Computed values

a-GaZnO (Ga:Zn = 1:1), O atom (bonded to 1 Ga and 2 Zn; 3.23 Å from the defect) at an O vacancy (charge 0; the missing O was bonded to 1 Ga and 2 Zn; nearest metals Ga at 1.5 Å, Zn at 1.6 Å, Zn at 1.8 Å, Zn at 2.9 Å and Zn at 3.8 Å) / DFT (r2SCAN) (remark: such values missed their lab check; a learned potential made the glass) / quadrupole coupling C_Q of ¹⁷O: 3.91 MHz / field-gradient asymmetry η: 0.48
a-InGaO (In:Ga = 2:1), O atom (bonded to 3 In at 2.04 to 2.05 Å), defect-free, quenched sample 7 / DFT (r2SCAN) (remark: such values missed their lab check; a learned potential made the glass) / quadrupole coupling C_Q of ¹⁷O: 5.41 MHz / field-gradient asymmetry η: 0.24